When a Ga substitutional on Zn (8-fold site) in Ir₂AuZn₃ [C2/m, monoclinic] (1-in-12 replacement) is calculated with DFT (PBEsol), the density of states within about 0.4 eV of the Fermi level is 0.229 states/eV per atom.